{"formula": "SnTaSr2O6", "sg": "P4/mmm", "case": "external pressure of 5 GPa", "xc": "LAK", "calculated band gap [eV]": 0.00}